Computed values

bare Ru(0001), surface Ru atom (bonded to H and 9 Ru, and to C of the adsorbate; level with the adsorbate-free surface's top heavy atom; one of 4 alike) beside intact adsorbed Pt(MeCp)Me3, coverage 0.99 per nm² by r2SCAN ΔSCF on r2SCAN+rVV10 geometries (remark: its lab check passed, but had no case like this; partly dissociated, with a bond stretched by over 18%; at best metastable, as a reacted form is lower) -> Ru 3d5/2 core-electron binding energy (CEBE) from E<sub>F</sub> on a scale anchored to one measured line 279.80 eV, Ru 3d5/2 chemical shift referenced to the substrate's own Ru 3d5/2 line -0.19 eV, initial-state term of ΔE<sub>B</sub>(Ru 3d5/2) relative to the substrate line -0.21 eV, final-state (screening) contribution to the Ru 3d5/2 binding energy shift from the substrate line 0.02 eV